With TM, we obtain for Pb substituting for In in wolframite-type InVO4 (P2/c) (1 in 4) (remark: doubtful: it includes the strain energy of another functional's geometry) an energy of substitution of 1.98 eV.

With r²SCAN+rVV10, we obtain for Sn incorporated on the Si sublattice (site 2 of 2) in Mg3Y2Si3N8 (Pm, monoclinic) (1 out of 6) (remark: doubtful: it includes the strain energy of another functional's geometry) an energy of substitution of 3.68 eV.

Calculations on Ru incorporated on the In sublattice in chalcopyrite AgInS2 (1 out of 8) with DFT-PBEsol yield an energy of substitution of 2.40 eV.

Calculations on As substituting for Si (4-fold site) in La2Cu4ZnSi3 (C222) (1 in 9) with DFT (r2SCAN) yield an energy of substitution of -0.51 eV.

With SG4, we obtain for As incorporated on the Ge sublattice in BaAu3Ge (C2/m, monoclinic) (1 out of 6) (remark: doubtful: it includes the strain energy of another functional's geometry) an energy of substitution of 0.11 eV.

With r²SCAN+rVV10, we obtain for Cu incorporated on the Ir sublattice in Ti4IrAu (P4/mmm, tetragonal) (1 out of 4) an energy of substitution of 1.85 eV.

With hybrid DFT (HSE06), we obtain for Ga incorporated on the Hg sublattice (next to 2 Se and 2 Te) in Cd2Hg4Se3Te3 (Cm, monoclinic) (1 out of 12) (remark: doubtful) an energy of substitution of 0.06 eV.

With PET-MAD-S 1.6 (machine-learned potential), we obtain for Si incorporated on the Sb sublattice in InAlPSb (Pmc2_1, orthorhombic) (1 out of 8) an energy of substitution of 0.85 eV.

With DFT-PBEsol, we obtain for Zr incorporated on the Ti sublattice (next to 8 Rh and 4 Ti) in Ti3Rh2Au (P4/mmm, tetragonal) (1 out of 12) an energy of substitution of 0.42 eV.

Calculations on As incorporated on the Se sublattice (site 1 of 4) in Pb7S3Se4 (Cm, monoclinic) (1 out of 12) with vdW-DF-C09 (remark: doubtful: it includes the strain energy of another functional's geometry) yield an energy of substitution of 1.79 eV.

With r²SCAN+D3(BJ), we obtain for Te incorporated on the S sublattice in InSbS (C2/m, monoclinic) (1 out of 12) an energy of substitution of 0.70 eV.

Calculations on W substituting for Mo in TiV2MoN4 (P3m1) (1 in 4) with mBEEF (remark: doubtful: it includes the strain energy of another functional's geometry) yield an energy of substitution of 0.20 eV.